Computed values

With r2SCAN+D3(BJ)-ATM, we obtain for K₂RuCl₄Br₂(101) [I4/mmm] (11.4-Å-thick slab) an electron affinity (EA) of 5.60 eV.